Computed values

| compound | space group | method | result |
|---|---|---|---|
| orthorhombic YPt | Cmcm | DFT-r2SCAN | mean Bader basin volume (Y) 15.1 Å³; mean Bader basin volume (Pt) 29.2 Å³ |
| orthorhombic Hf₆MoIn₅ | Cmmm | DFT-r2SCAN | mean Bader basin volume (Hf) 17.8 Å³; mean Bader basin volume (Mo) 22.9 Å³; mean Bader basin volume (In) 24.2 Å³ |
| orthorhombic Mg₄PdPt₅ | Pmmm | DFT-r2SCAN | mean Bader basin volume (Mg) 5.2 Å³; mean Bader basin volume (Pd) 15.1 Å³; mean Bader basin volume (Pt) 23.7 Å³ |
| Y6RhZn5 | Cmmm | DFT-r2SCAN | mean Bader basin volume (Y) 17.0 Å³; mean Bader basin volume (Rh) 31.1 Å³; mean Bader basin volume (Zn) 26.4 Å³ |
| Rb6CaBr8 | R-3 | r2SCAN+rVV10 | mean Bader basin volume (Rb) 28.3 Å³; mean Bader basin volume (Ca) 13.8 Å³; mean Bader basin volume (Br) 43.2 Å³ |
| FeNiPt | Cc | DFT-r2SCAN | mean Bader basin volume (Fe) 10.1 Å³; mean Bader basin volume (Ni) 11.0 Å³; mean Bader basin volume (Pt) 17.4 Å³ |
| SrPt2In2 | C2/m | DFT-r2SCAN | mean Bader basin volume (Sr) 19.4 Å³; mean Bader basin volume (Pt) 26.4 Å³; mean Bader basin volume (In) 23.6 Å³ |
| tetragonal RbRhF₄ | I4/mcm | DFT-r2SCAN | mean Bader basin volume (Rb) 25.7 Å³; mean Bader basin volume (Rh) 12.0 Å³; mean Bader basin volume (F) 13.8 Å³ |
| rhombohedral CaLa₂Al₉ | R3̄m | DFT-r2SCAN | mean Bader basin volume (Ca) 15.2 Å³; mean Bader basin volume (La) 23.7 Å³; mean Bader basin volume (Al) 21.1 Å³ |
| monoclinic C₆H₄LiNO₃ | C2/c | r2SCAN+rVV10 | mean Bader basin volume (Li) 3.1 Å³; mean Bader basin volume (C) 10.0 Å³; mean Bader basin volume (O) 17.0 Å³; mean Bader basin volume (N) 9.0 Å³; mean Bader basin volume (H) 5.7 Å³ |
| Y6CuBi2 | P-62m | r2SCAN+rVV10 | mean Bader basin volume (Y) 21.4 Å³; mean Bader basin volume (Cu) 35.8 Å³; mean Bader basin volume (Bi) 44.3 Å³ |
| monoclinic RaZr(AsO₄)₂ | C2/m | DFT-r2SCAN | mean Bader basin volume (Ra) 29.9 Å³; mean Bader basin volume (Zr) 10.0 Å³; mean Bader basin volume (As) 7.9 Å³; mean Bader basin volume (O) 17.2 Å³ |